First-principles data

Crystal	Space group	System	Method	Remark	Mean transverse normal strain [%]
HfZrTiS₆	P3m1	[112̄0] axis strained uniaxially by -1.5%	rVV10	-	0.298
chalcopyrite AgAlTe₂	-	[110] axis strained uniaxially by +0.8%	r2SCAN	-	-0.270
In₃NAs₂	P3m1	[0001] axis strained uniaxially by -3%	PBEsol	-	0.983
Au	Fm3̄m	[111] axis strained uniaxially by -0.75%	r2SCAN	doubtful: the k-mesh, or the interpolation on it, may be too coarse	0.397
ordered ZnS₀.₅Te₀.₅	P3m1	[0001] axis strained uniaxially by +1.5%	r2SCAN	-	-0.351
In2Al5As4Bi3	R3m	-0.8% uniaxial strain along [1-100]	r2SCAN	-	0.213
HfZr₂Ru₃	P4/mmm	[001] axis strained uniaxially by -1.5%	r2SCAN	-	0.320
SnSi₅	I4̄m2	[110] axis strained uniaxially by +2.4%	r2SCAN	-	-0.638
GaAl₂P₃	P3m1	[0001] axis strained uniaxially by -1.6%	r2SCAN	-	0.323
Si4C3Ge	I-42m	+0.5% uniaxial strain along [110]	HSE06	-	-0.087
wurtzite AlAs	P6₃mc	[0001] axis strained uniaxially by -1.2%	r2SCAN	-	0.227
Ge3Si5	R3m	-0.8% uniaxial strain along [0001]	HSE06	-	0.131
VCo₃Al₂	P4/mmm	[001] axis strained uniaxially by -1.2%	PBEsol	-	0.486
ordered Ga₀.₅Al₀.₅N	R3m	[112̄0] axis strained uniaxially by +1%	r2SCAN	-	-0.244
NaMoCl₆	R3̄	[0001] axis strained uniaxially by +2%	r2SCAN	-	-0.541
Cd₄BeTe₅	R3m	[0001] axis strained uniaxially by -1%	r2SCAN	-	0.316